Calculated properties

[PET-OMAD-S (machine-learned potential)] beta-Sn [I41/amd], -1% biaxial strain in the (110) plane: lowest optical phonon at the zone centre (negative if imaginary) = 40.32 cm⁻¹
[r2SCAN] NaLi2AlF6 [R-3]: density = 2.851 g/cm³, mean distance to the nearest neighbour = 1.872 Å, lattice constant a = 5.160 Å, lattice constant c = 13.48 Å, mean distance from the Li site to its 3 nearest neighbours = 1.888 Å
[r2SCAN] Au2TeS3 [Cc]: lowest optical phonon at the zone centre (negative if imaginary) = 30.50 cm⁻¹, mean electronic relative permittivity = 7.762, long-wavelength refractive index (mean over directions) = 2.786
[PBEsol] LiBiCl6 [P312, trigonal] (remark: doubtful): mean electron effective mass = 0.30 m_e
[PBEsol] Ti6SeO5 [P-62m, hexagonal], ε_biax = +2% in the (10-10) plane, all other strains zero: energy relative to the unstrained cell = 13.41 meV/atom, mean in-plane stress, positive in tension = 9.648 GPa
[MACE-MPA-0 (machine-learned potential)] BaSrHf3S8 [Cm, monoclinic]: volume = 26.6 Å³/atom
[PBEsol] InBNP [Pmc21, orthorhombic]: volume = 13.6 Å³/atom
[r2SCAN] Y5Pb2O12 [C2/m, monoclinic], constrained to the Y5Ge2O12 lattice: density of states within about 0.4 eV of the Fermi level = 0.689 states/eV per atom